First-principles data

r2SCAN+rVV10 predicts that orthorhombic SbBN2 in Pmma, orthorhombic has an electronic density of states near the Fermi level (within about 0.2 eV) of 0.437 states/eV per atom. SevenNet-l3i5 (machine-learned potential) gives orthorhombic TiCd2O4 in Pbam, orthorhombic a ΔE_f of -1.86 eV per atom.